According to WC, AuAl8 (I4/mmm) ((100) in-plane biaxial strain of +1.5%) has a N(E) within ~0.2 eV of EF of 0.334 states/eV per atom.